| Formula | Symmetry | Case | Theory | Remark | Result |
|---|---|---|---|---|---|
| diamond cubic elemental silicon | - | sulfur-vacancy complex, charge +1, spin 1/2, about Cs symmetry, nucleus: Si with 4 Si at 2.34 to 2.38 Å, 5.91 Å from the atom with the most spin, mean of 2 alike | DFT-HSE06 | - | net spin on the atom (in its Voronoi cell) 0.025 electrons; net s spin on the atom (in its PAW sphere) 0.002 electrons; net p spin on the atom (in its PAW sphere) 0.010 electrons |
| quartz (silicon(IV) oxide) | P3_221, No. 154 | substitutional arsenic impurity at the silicon site adjacent to a substitutional phosphorus impurity at the silicon site, charge -1, spin 1/2, about C1 symmetry, nucleus: Si with 4 O at 1.59 to 1.63 Å, 3.11 Å from the atom with the most spin | DFT-HSE06 | this charge is never the stable one | net spin on the atom (in its Voronoi cell) 0.004 electrons; net s spin on the atom (in its PAW sphere) 0.002 electrons; net p spin on the atom (in its PAW sphere) 0.002 electrons; net d spin on the atom (in its PAW sphere) 0.001 electrons |
| sinoite (disilicon dinitride oxide) | - | substitutional carbon impurity at the nitrogen site, charge 0, spin 1/2, about C1 symmetry, nucleus: Si with 1 O at 1.62 Å and 3 N at 1.71 to 1.73 Å, 4.42 Å from the atom with the most spin | PBEsol on HSE06 geometries | - | net spin on the atom (in its Voronoi cell) 0.002 electrons |
| 4H-carborundum | P6_3mc, No. 186 | substitutional cobalt impurity at the silicon site, 4H polytype, charge -1, spin 2, on the hexagonal site of Si, about Cs symmetry, nucleus: Si with 4 C at 1.84 to 1.90 Å, 3.08 Å from the atom with the most spin | DFT-HSE06 | the ground state is unsure | net spin on the atom (in its Voronoi cell) 0.017 electrons; net s spin on the atom (in its PAW sphere) 0.001 electrons; net p spin on the atom (in its PAW sphere) 0.005 electrons; net d spin on the atom (in its PAW sphere) 0.004 electrons |